- amorphous InGaZnO4 of low density (5.24 g/cm³), O atom (bonded to 2 Ga and 1 Zn; 3.77 Å from the defect) at interstitial H (charge -1; as a hydroxyl; nearest metals Ga at 2.4 Å, Zn at 2.5 Å, Ga at 2.6 Å, Zn at 2.6 Å and Zn at 3.0 Å): r2SCAN meta-GGA (remark: not checked against measurements; a learned potential made the glass; metals trap two of the electrons, and in HSE06 such forms are almost never as stable as charge +1; includes a lasting rearrangement of the glass; without the cell's charged background, about 0.2 eV higher per unit of positive charge; with the core hole its sign may differ) initial-state O 1s core-level shift (CLS) from the mean O binding energy in the defect-free film -0.02 eV, initial-state contribution to the O 1s binding energy shift, referenced to the same atom with no defect present 0.24 eV